| crystal | space group | theory | result |
|---|---|---|---|
| InGa3N2As2 | Cmm2 | PBEsol | calculated band gap 0.00 eV |
| CaTe2O5 | C2/c | OFR2 | hole mass (harmonic mean over directions) 2.135 m_e |